First-principles data

PET-OMATPES, in a cluster expansion on structures that the potential relaxed and DFT didn't predicts that HfTi$_{2}$Ni$_{9}$ [R$\bar{3}$m] (pair: Hf Ti) has an E$_{ord}$ (MLIP-CE) of -6 meV per atom.